crystal & symmetry & system & theory & mean width of the phonons, as a share of their frequency, at 300 K by the Boltzmann equation in r2SCAN, with one element's mass changed [%] & share of the lattice thermal conductivity that is tunnelling between modes at 300 K by the Boltzmann equation in r2SCAN, with one element's mass changed [%] & share of the heat-carrying phonons' scattering that is by four-phonon collisions at 300 K by the Boltzmann equation in r2SCAN, with one element's mass changed [%] & free path beyond which half of the heat is carried at 300 K by the Boltzmann equation in r2SCAN, with one element's mass changed [nm] \\
\hline
Gd3AlO & Pm-3m & temperature: 300, mass of: O, mass: 100.0 & Boltzmann equation in r²SCAN, with O's mass set to 100 & 0.88 & 1.61 & 8.8 & 25.6 \\